Computed values

monoclinic OsSr2K3O6 (space group C2/m, no. 12); DFT-r2SCAN; electron m* (∥ a) 2.8 m₀; effective electron mass in the b direction 47 m₀
monoclinic PbBa2TeO6 (space group C2/m, no. 12); DFT-r2SCAN; me* (10° from a*) 0.46 m₀; electron mass transverse to that direction 0.42 m₀
orthorhombic Rb2TeSe2 (space group Imm2, no. 44); r2SCAN+rVV10; electron effective mass along [001] 0.14 m₀; electron m* (∥ a) 0.42 m₀; effective electron mass in the b direction 3.6 m₀
triclinic C12H11NO2 (space group P-1, no. 2); r2SCAN+rVV10; electron effective mass along a direction 5° from [1−10] 3.4 m₀; electron effective mass along a direction 3° from [110] 10 m₀
KHgBrF2 (space group P21/m); r2SCAN+rVV10; effective electron mass at 6° to the a direction 0.39 m₀; effective electron mass in the b direction 0.64 m₀; effective electron mass at 6° to the ab-plane normal 0.90 m₀
trigonal UHgTlBr6 (space group P-31c, no. 163); r2SCAN+U; ab-plane effective electron mass 26 m₀; electron effective mass along [001] 40 m₀
monoclinic CoBiF5 (space group C2/c, no. 15); r2SCAN+U; electron effective mass along a direction 13° from [101] 35 m₀; effective electron mass in the b direction 42 m₀
tetragonal GaGe4V20S40 (space group I-4, no. 82); DFT-r2SCAN; ab-plane effective electron mass 2.1 m₀; electron effective mass along [001] 2.2 m₀
TlBa2PuO6 (space group C2/m); DFT-r2SCAN; effective electron mass in the b direction 1.8 m₀; effective electron mass at 3° to the a direction 4.1 m₀; effective electron mass at 3° to the ab-plane normal 9.2 m₀
triclinic C16H15N3O (space group P-1, no. 2); r2SCAN+rVV10; electron effective mass along a direction 11° from [10−1] 4.9 m₀; electron effective mass at 18° from the normal to the ac plane 7.4 m₀; electron effective mass along a direction 16° from [111] 33 m₀
triclinic C14H10CdN6S2 (space group P-1, no. 2); r2SCAN+rVV10; effective electron mass at 3° to the a direction 1.2 m₀; effective mass of electrons at an angle of 14° to the crystallographic c axis 7.4 m₀; electron effective mass at 3° from the normal to the ac plane 30 m₀
monoclinic Sr4AsSe2I (space group P2/m, no. 10); r2SCAN+rVV10; effective electron mass in the b direction 0.28 m₀; me* along [101] 0.30 m₀; me* along [10−1] 1.7 m₀